Calculated properties

a (001) superlattice of perovskite SrTiO3 and CaHfO3, 1 and 1 cation planes in turn, stress-free by r2SCAN+rVV10 (remark: not checked against measurements) → energy with respect to 0.5 SrTiO₃ + 0.5 CaHfO₃ in their perovskite phases 135.8 meV per formula unit